First-principles data

Ca2LaYZn2 in Pm was studied in DFT-LDA (remark: doubtful: it includes the strain energy of another functional's geometry), where its ΔE_mix vs. I4mm CaLaZn and I4mm CaYZn equals 13.41 meV/atom.
Within vdW-DF3-opt2, Ca4LaY3Zn4 in Cm, no. 8 (remark: doubtful: it includes the strain energy of another functional's geometry) is found to have a ΔE_mix vs. I4mm CaLaZn and I4mm CaYZn of 6.041 meV/atom.